Q: What does harmonic transition-state theory on optB88-vdW//rev-vdW-DF2 give for the reaction Ni(iPr-amd)2* → Ni(CH3CH(CH3)NC(CH2)NCH(CH3)CH3)(iPr-amd)* + H* on Si-terminated NiSi2(111) (iPr-amd: N,N'-diisopropylacetamidinate) (remark: the same calculation in rev-vdW-DF2 missed its lab check on barriers)?
A: The log10 of the forward rate constant in s⁻¹ (200 °C) is -6.0, the log10 of the forward rate constant in s⁻¹ (300 °C) is -2.7, the log10 of the forward rate constant in s⁻¹ (400 °C) is -0.4, the log10 of the backward rate constant in s⁻¹ (300 °C, per site at unit coverages) is -6.5 and the log10 of the reaction probability per collision from the gas (300 °C) is 0.0.

Task: estimate the harmonic transition-state theory on RPBE//rev-vdW-DF2 result for the elementary step MoOCl* + * → MoCl* + O* on Mo(111).
Answer: log10 of the forward rate constant in s⁻¹ (200 °C) 5.3, log10 of the forward rate constant in s⁻¹ (300 °C) 6.7, log10 of the forward rate constant in s⁻¹ (400 °C) 7.6 and log10 of the backward rate constant in s⁻¹ (300 °C, per site at unit coverages) 8.3